Simulation summary

With DFT (r2SCAN), we obtain for Pt9PdV2 [P4/mmm, #123] a bulk elastic modulus of 251 GPa.